Computed values

1. InGaZnO4 in the amorphous phase, Zn atom (bonded to 4 O; 3.52 Å from the defect) at an O vacancy holding one H (charge -1; as H on metal; the missing O was bonded to 2 Ga and 2 Zn; nearest metals Zn at 2.0 Å, Ga at 2.0 Å, Zn at 2.0 Å, Ga at 2.4 Å and Zn at 3.3 Å): HSE06 on r2SCAN geometries (remark: such values missed their lab check; a learned potential made the glass; metals trap two of the electrons, and in HSE06 such forms are almost never as stable as charge +1) quadrupole coupling C_Q of ⁶⁷Zn -12.1 MHz